crystal  system  functional  remark  thermodynamic transition level ε(-3/-4) relative to the valence band maximum of amorphous HfO$_{2}$ [eV]
substitutional Ta on an Hf site near the amorphous HfO$_{2}$/amorphous SiO$_{2}$ interface  0.1 Å from interface 2 in a-HfO$_{2}$, coordinated by 7 O  TASK  one site in one model; the glass itself may hold the carrier; includes a wider rearrangement of the stack; not converged with the cell's size; the same calculation in HSE06 missed its lab check  5.07